Mg2Zn4SeS4Te (space group #143) | HSE | directionally averaged hole effective mass (harmonic mean): 0.429 m₀ | shear modulus (VRH average): 25.41 GPa | VRH-averaged elastic modulus E: 66.98 GPa | elastic stiffness coefficient c11: 99.82 GPa | elastic stiffness coefficient c12: 48.64 GPa | elastic stiffness coefficient c13: 38.26 GPa
KCdBiCl6 (space group #149) | r²SCAN | average electron effective mass: 1.16 m₀